Relaxed structures from a DFT study of the aqueous cleavage of the Si-H bond of SiH(CH3)2-H (a cluster model of hydrogen-rich SiC or SiCO) by HF; 3 further explicit waters

They can include metastable forms and fragments. Learned potentials proposed many of the starting structures.

The reactants' complex (2 C, 1 F, 15 H, 3 O and 1 Si atoms, singlet), relaxed in B3LYP-D4 in a continuum of water:
22
pbc="F F F"
C -0.05 0.027 -1.696
Si 1.734 -0.142 -1.159
C 2.113 -1.854 -0.506
H 2.038 0.869 -0.102
F -3.078 -0.37 0.876
O -2.161 2.22 0.326
O 0.026 1.557 1.877
O -1.005 -0.908 1.997
H -0.263 -0.647 -2.542
H -0.279 1.058 -2.009
H -0.726 -0.239 -0.868
H 2.638 0.173 -2.303
H 1.927 -2.614 -1.283
H 1.473 -2.089 0.361
H 3.165 -1.936 -0.188
H -2.592 1.345 0.41
H -1.911 2.281 -0.609
H -2.206 -0.641 1.339
H -0.692 1.897 1.288
H -0.517 -0.034 1.989
H 0.826 1.566 1.328
H -0.462 -1.519 1.474

The products' complex (2 C, 1 F, 15 H, 3 O and 1 Si atoms, singlet), relaxed in B3LYP-D4 in a continuum of water:
22
pbc="F F F"
C -1.305 2.06 -1.593
Si -1.165 0.264 -1.169
C 0.555 -0.408 -1.294
H -1.603 -3.615 -0.16
F -1.639 0.1 0.409
O -0.223 -1.472 2.302
O 1.454 2.351 1.394
O 2.223 -0.226 2.074
H -0.611 2.66 -0.983
H -1.046 2.211 -2.655
H -2.329 2.433 -1.433
H -2.139 -0.561 -1.925
H 0.606 -1.448 -0.936
H 0.884 -0.388 -2.347
H 1.254 0.204 -0.703
H 2.709 -0.642 1.346
H -0.238 -2.377 1.953
H -0.788 -0.966 1.689
H -0.953 -3.219 -0.146
H 1.734 1.425 1.592
H 1.376 -0.733 2.136
H 1.245 2.345 0.448
